Calculated properties

We ran HSE03 on tetragonal CdBeO2(110) in I-42d, no. 122 (thickness t = 9.8 Å) and found that its IP is 6.57 eV. We ran LDA on tetragonal TaZrSi(001) in I4/mmm, no. 139 (thickness t = 14.6 Å) (remark: doubtful: it includes the strain energy of another functional's geometry) and found that its surface energy σ is 2.07 J/m^2. We ran r2SCAN on Cd substituting for Cu (site 2 of 4) in Pd2AuCu9 in P4/mmm (1 in 36) and found that its substitution energy E_sub is -0.12 eV. We ran PBEsol on tetragonal Bi3Mg4Rb4As in I4mm, no. 107 and found that its m_e* is 0.07 m0. When monoclinic In2PdSc(110) in C2/m, no. 12 (thickness t = 11.2 Å) is calculated with PET-MAD-S 1.6 (machine-learned potential), the surface energy σ is 1.06 J/m^2. We ran DD-r2SCANH on a N-on-O substitution (site 3 of 4) in rhombohedral ZnO in R3m, no. 160 (25% N doping) and found that its calculated E_LUMO − E_HOMO is 0.000 eV. When orthorhombic Na2RbH3(100) in Immm, no. 71 (thickness t = 7.6 Å) is calculated with MACE-MPA-0 (machine-learned potential), the surface energy σ is 0.35 J/m^2. When an ultrathin sheet of triclinic ordered ReS0.5Se1.5 in P-1, no. 2 (thickness 1 layer) is calculated with r2SCAN+D3(BJ), the energy of cleavage is 0.42 J/m^2.